{"compound": "CaAg2GeSi", "space_group": "I4mm, tetragonal", "system": "(100) face, t_film = 6.4 Å", "method": "DFT (LDA)", "density of states within about 0.2 eV of the Fermi level [states/eV per atom]": 0.363}
{"compound": "Mo2Rh2Pt5", "space_group": "C2/m, monoclinic", "system": "(100) face, t_film = 16.5 Å", "method": "DFT (r2SCAN)", "density of states within about 0.2 eV of the Fermi level [states/eV per atom]": 0.882}
{"compound": "TiRh5Ga4", "space_group": "P4/mmm, tetragonal", "method": "OFR2", "density of states within about 0.2 eV of the Fermi level [states/eV per atom]": 0.408}
{"compound": "Mg3Ag3Zn2", "space_group": "Immm, orthorhombic", "system": "(100) face, t_film = 8.3 Å", "method": "HSEsol", "remark": "doubtful", "density of states within about 0.2 eV of the Fermi level [states/eV per atom]": 0.189}